Simulation summary

amorphous Ga20Ge16Se64
functional: r²SCAN
remark: a learned potential made the glass
DC dielectric constant: 9.36